DFT results

At the r²SCAN level, Sc2MoFe3 in P63/mmc shows an unscreened Drude plasma energy of 2.68 eV, a lowest of the three principal unscreened plasma energies of 2.15 eV, a lowest plasmon excitation energy of 9.58 eV, a Q<sub>LSP</sub> (−ε′/ε″) at 633 nm of 0.11, an opaque-surface solar absorptance α<sub>sol</sub> of 40 % and a daylight transmittance of a 10 nm film of 22 %.
At the r²SCAN level, hexagonal Al<sub>9</sub>Ir<sub>2</sub>Ca in P6/mmm shows an unscreened Drude plasma energy of 3.55 eV, a lowest of the three principal unscreened plasma energies of 3.31 eV, a lowest plasmon excitation energy of 16.21 eV, an opaque-surface solar absorptance α<sub>sol</sub> of 46 %, a daylight transmittance of a 10 nm film of 12 % and a width of the energy range where the principal components of Re ε differ in sign of 0.00 eV.
According to r²SCAN, hexagonal InAu<sub>2</sub>La in P6<sub>3</sub>/mmc has an unscreened Drude plasma energy of 4.80 eV, a lowest of the three principal unscreened plasma energies of 4.30 eV, a lowest plasmon excitation energy of 11.59 eV, a Q<sub>LSP</sub> (−ε′/ε″) at 633 nm of 0.35, an opaque-surface solar absorptance α<sub>sol</sub> of 38 % and a daylight transmittance of a 10 nm film of 40 %.
At the r²SCAN level, Ca2Ni4GaSi3 in P-4m2 shows an unscreened Drude plasma energy of 4.82 eV, a lowest of the three principal unscreened plasma energies of 3.98 eV, a lowest plasmon excitation energy of 16.09 eV, a Q<sub>LSP</sub> (−ε′/ε″) at 633 nm of 0.46, an opaque-surface solar absorptance α<sub>sol</sub> of 34 % and a daylight transmittance of a 10 nm film of 35 %.
At the r²SCAN level, C15 Ir<sub>2</sub>Nd shows an unscreened Drude plasma energy of 2.49 eV, a lowest plasmon excitation energy of 12.57 eV, a Q<sub>LSP</sub> (−ε′/ε″) at 633 nm of 0.35, an opaque-surface solar absorptance α<sub>sol</sub> of 34 %, a daylight transmittance of a 10 nm film of 15 % and a mean ε2 over 800–2500 nm (interband only, no Drude term) of 64.
At the r²SCAN level, SrNiCu in P-6m2 shows an unscreened Drude plasma energy of 4.32 eV, a lowest of the three principal unscreened plasma energies of 3.35 eV, a lowest plasmon excitation energy of 7.35 eV, an opaque-surface solar absorptance α<sub>sol</sub> of 48 %, a daylight transmittance of a 10 nm film of 27 % and a width of the energy range where the principal components of Re ε differ in sign of 0.00 eV.
According to r²SCAN, rhombohedral Mg<sub>3</sub>Sc<sub>2</sub> in R-3m has an unscreened Drude plasma energy of 3.43 eV, a lowest plasmon excitation energy of 11.71 eV, a Q<sub>LSP</sub> (−ε′/ε″) at 633 nm of 0.86, an opaque-surface solar absorptance α<sub>sol</sub> of 30 %, a daylight transmittance of a 10 nm film of 28 % and a width of the energy range where the principal components of Re ε differ in sign of 0.00 eV.
According to r²SCAN, monoclinic Ag<sub>4</sub>Pd<sub>3</sub>Y<sub>2</sub> in C2/m has an unscreened Drude plasma energy of 4.35 eV, a lowest of the three principal unscreened plasma energies of 4.06 eV, a lowest plasmon excitation energy of 9.35 eV, an opaque-surface solar absorptance α<sub>sol</sub> of 45 %, a daylight transmittance of a 10 nm film of 34 % and a width of the energy range where the principal components of Re ε differ in sign of 0.00 eV.
At the r²SCAN level, orthorhombic Ga<sub>4</sub>Ir<sub>3</sub>Ru in Pmmm shows an unscreened Drude plasma energy of 5.58 eV, a lowest of the three principal unscreened plasma energies of 5.44 eV, a lowest plasmon excitation energy of 19.79 eV, an opaque-surface solar absorptance α<sub>sol</sub> of 46 %, a daylight transmittance of a 10 nm film of 30 % and a width of the energy range where the principal components of Re ε differ in sign of 0.00 eV.
According to r²SCAN, L10 AuPd has an unscreened Drude plasma energy of 6.57 eV, a lowest of the three principal unscreened plasma energies of 6.17 eV, a lowest plasmon excitation energy of 23.20 eV, a Q<sub>LSP</sub> (−ε′/ε″) at 633 nm of 0.44, an opaque-surface solar absorptance α<sub>sol</sub> of 34 % and a daylight transmittance of a 10 nm film of 29 %.
At the r²SCAN level, Sc2NiIn in P4/mmm shows an unscreened Drude plasma energy of 4.75 eV, a lowest of the three principal unscreened plasma energies of 4.40 eV, a lowest plasmon excitation energy of 12.98 eV, an opaque-surface solar absorptance α<sub>sol</sub> of 47 %, a daylight transmittance of a 10 nm film of 30 % and a width of the energy range where the principal components of Re ε differ in sign of 0.00 eV.
At the r²SCAN level, cubic Al<sub>4</sub>NbHf in F-43m shows an unscreened Drude plasma energy of 4.06 eV, a lowest plasmon excitation energy of 17.26 eV, an opaque-surface solar absorptance α<sub>sol</sub> of 44 %, a daylight transmittance of a 10 nm film of 18 % and a mean ε2 over 800–2500 nm (interband only, no Drude term) of 34.
According to r²SCAN, NbRuP in Pnma has an unscreened Drude plasma energy of 1.97 eV, a lowest of the three principal unscreened plasma energies of 1.56 eV, a lowest plasmon excitation energy of 23.54 eV, an opaque-surface solar absorptance α<sub>sol</sub> of 42 %, a daylight transmittance of a 10 nm film of 15 % and a width of the energy range where the principal components of Re ε differ in sign of 0.00 eV.
According to r²SCAN, orthorhombic InTh in Pbcm has an unscreened Drude plasma energy of 1.87 eV, a lowest of the three principal unscreened plasma energies of 1.27 eV, a lowest plasmon excitation energy of 12.91 eV, a Q<sub>LSP</sub> (−ε′/ε″) at 633 nm of 0.19, an opaque-surface solar absorptance α<sub>sol</sub> of 38 % and a daylight transmittance of a 10 nm film of 19 %.
According to r²SCAN, LaPt2Al3 in C2/m has an unscreened Drude plasma energy of 3.70 eV, a lowest of the three principal unscreened plasma energies of 2.81 eV, a lowest plasmon excitation energy of 14.82 eV, a Q<sub>LSP</sub> (−ε′/ε″) at 633 nm of 0.55, an opaque-surface solar absorptance α<sub>sol</sub> of 38 % and a daylight transmittance of a 10 nm film of 37 %.
At the r²SCAN level, cubic BiPtZr<sub>6</sub> in Pm-3 shows an unscreened Drude plasma energy of 2.57 eV, a lowest plasmon excitation energy of 16.59 eV, a Q<sub>LSP</sub> (−ε′/ε″) at 633 nm of 0.71, an opaque-surface solar absorptance α<sub>sol</sub> of 34 %, a daylight transmittance of a 10 nm film of 23 % and a mean ε2 over 800–2500 nm (interband only, no Drude term) of 56.